Computed values

pyrite-type CdS$_2$ in Pa$\bar{3}$, cubic was studied in DFT-LDA, where its calculated least direct gap equals 1.33 eV.